Simulation summary

At the r2SCAN level, the 119Sn Mössbauer spectrum of SnNiSb (Pmn21) shows a Sn isomer shift relative to CaSnO3 or SnO2 of 2.24 mm/s, a Sn quadrupole splitting of 1.08 mm/s, a tin electric field gradient (V_zz) of -13.0 ×10²¹ V/m² and an electric field gradient asymmetry η at the tin nucleus of 0.11.

At the r2SCAN level, Ga3CoCe8 (P63mc) shows a Ce-5d N(E_F) per eV per Ce atom of 0.52, a Ce-4f N(E_F) per eV per Ce atom of 1.36, a Co-3d N(E_F) per eV per Co atom of 0.20, a Ga-4s N(E_F) per eV per Ga atom of 0.017 and a Ga-4p N(E_F) per eV per Ga atom of 0.23.